First-principles data

Compound	Space group	System	Theory	Result
Th2NBiO	I-4m2, tetragonal	(100) slab, 4.1 Å film	PBEsol	surface energy per unit area 1.1 J/m²
Ba4PdAg3	Pmm2	Au substituting for Pd, 1 in 4	rev-vdW-DF2	substitution energy E_sub -0.5 eV